First-principles data

We ran DFT-PBE on an Al_Ge center (site 2 of 5) in WGeSi (Cm, monoclinic) (1 in 15) and found that its substitution energy is -0.76 eV.
We ran PET-OMat-S (machine-learned potential) on a V_P⁰ center (next to 3 Al and 1 Ga) in InGa2AlP4 (R3m, rhombohedral) (32-atom cell, from the pure elements) and found that its E_form is 3.67 eV.
We ran DFT-PBE on a GaAl5As6(100) slab (C2/m, monoclinic) (6.7 Å film) (remark: doubtful) and found that its DOS near E_F (about ±0.2 eV) is 0.198 states/eV per atom.
We ran DFT-PBE on Hf substituting for Ca in CaBe2Ge2 (P4/nmm) (1 in 8) and found that its DOS near E_F (about ±0.4 eV) is 0.190 states/eV per atom.
We ran DFT-PBEsol on PdAuSn8 (C222, orthorhombic) and found that its a is 6.463 angstrom, its b-axis length is 11.51 angstrom, its lattice constant c is 6.499 angstrom, its theoretical density is 8.608 g/cm3, its ⟨d_NN⟩ is 2.794 angstrom and its minimum atomic pair distance r_min is 2.782 angstrom.
When a V_N⁰ center in Ti4C3N (R-3m, rhombohedral) (32-atom cell) is calculated with DFT-r2SCAN, the DOS near E_F (about ±0.4 eV) is 0.219 states/eV per atom.
When an isolated sheet of tungsten trisulfide (WS3) (P4/ncc, tetragonal) (2 layers) is calculated with PBE+D3(BJ), the ⟨d_NN⟩ is 2.207 angstrom, the vertical height h between the lowest and highest atoms is 11.12 angstrom and the average layer spacing d_avg is 5.619 angstrom.
When a Se_Te⁰ center (next to 3 Ga) in InGaSeTe (P3m1, trigonal) (32-atom cell) is calculated with DFT-HSE06, the calculated width of the largest electronic gap close to E_F is 0.790 eV and the calculated occupied-unoccupied gap is 0.790 eV.